Simulation summary

[r2SCAN+U] Mg0.5Mn0.5V2O4 (I41/a, No. 88), random-alloy phase: formation energy = -2.56 eV/atom
[r²SCAN] In1.5Rh0.5O3 (R-3c, No. 167), random-alloy phase: formation energy = -1.56 eV/atom
[r2SCAN+rVV10] CdSe0.9Te0.1 (P63mc, No. 186), random-alloy phase: formation energy = -0.70 eV/atom
[r²SCAN] ZnGeAsP (I212121, No. 24): formation energy = -0.25 eV/atom
[r2SCAN+rVV10] La3N2 (lanthanum nitride) (P-3m1, No. 164): formation energy = -1.29 eV/atom
[r²SCAN] Rh2Se3 (Pbcn): formation energy = -0.51 eV/atom
[r²SCAN] LaCuMgFeO6 (Pc, No. 7): formation energy = -2.09 eV/atom
[r²SCAN] chalcopyrite CGSe: formation energy = -0.57 eV/atom [expt.: formation enthalpy -316.6 kJ/mol]